Simulation summary

| compound | symmetry | case | method | remark | result |
|---|---|---|---|---|---|
| clean amorphous Al2O3 surface | - | surface Al atom (bonded to 4 O, and to F of the adsorbate; 1.1 Å below the adsorbate-free surface's top heavy atom) beside reacted WF6 (split into F5W (on Al and O) and F (on Al)), surface coverage 0.90 nm⁻² | PBEsol ΔSCF on r2SCAN+rVV10 geometries | its lab check passed, but had no case like this; one small patch, and a learned potential made the glass; other products may be lower | Al 2p3/2 core-level shift with respect to the substrate line 0.45 eV |
| Si(100)-(2×1), with one H on each dimer atom | - | band of the rock of CH3 bonded to Al (the lower in wavenumber of 2 such; 2 modes per cell) at the reacting site after the step Si-H* + AlMe3 → Si-AlMe2* + CH4, 1.2 nm² cell | GGA-PBEsol | not checked against measurements; the product may have lower forms; rough, from few k-points | infrared intensity per cell, sum of the two in-plane polarizations 44 km/mol |
| zinc blende AlN with Sb on 4.17% of the cation sites | - | stress-free, one quasi-random Al46Sb2N48 cell | DFT-LDA | not checked against measurements | cell length a 4.372 Å |
| a-In–Ga–Zn–O with cation ratio In:Ga:Zn = 3:1:1 | - | Ga atom (neighbours O at 1.81, 1.82, 1.89 and 1.95 Å; nearest metal In at 3.00 Å), melt-quench model no. 6, without defects | r2SCAN ΔSCF | not checked against measurements; a learned potential made the glass | EB(Ga 2p) − ⟨EB(Ga 2p, defect-free film)⟩ 0.35 eV |
| substitutionally Si-doped MgZnO2 (Pmc21), Si_Mg on 3.12% of the Mg sites, 6.6×10²⁰ cm⁻³ | - | ordered alloy phase, periodic dopants in the neutral charge state, undoped r2SCAN lattice vectors, spin-orbit effects omitted | LAK on r2SCAN geometries | the same calculation in HSE06 missed its lab check; the Fermi level is uncertain | Fermi energy EF above the valence-band maximum (VBM) 3.837 eV; optical band gap widening 0.992 eV |
| gas-phase dissociation PtMe3(NH2) → PtMe2(NH2) + CH3 | - | - | ωB97M-V//ωB97X-D3(BJ) | not checked against measurements | bond cleavage energy at 0 K 1.98 eV |
| monoclinic InGaZnO4 | P2/m | Li on the Zn site adjacent to W on the In site, Ga and Zn ordered in rows, charge 0, spin 1, on the In site with 6 O at a mean 2.19 Å, about C1 symmetry, nucleus: In with 6 O at 2.14 to 2.24 Å, 3.35 Å from the atom with the most spin | r2SCAN on HSE06 geometries | sensitive to the k-mesh | quadrupolar coupling constant CQ of ¹¹⁵In 150 MHz; ∫(ρ↑ − ρ↓) dV over the atom's Voronoi cell 0.021 electrons |
| orthorhombic Si2CN4 | Aea2 | S on the N site, Wyckoff 8b site, 1-fold coordinated by C, mean neighbour distance 1.21 Å | r2SCAN with HSE06 band edges | the carriers may be the host's own; a charge may not be stable; the host's gap may be too narrow; this method missed its lab check | double acceptor level (−1/−2) above Ev 4.96 eV; double acceptor level (−1/−2) below Ec 0.82 eV |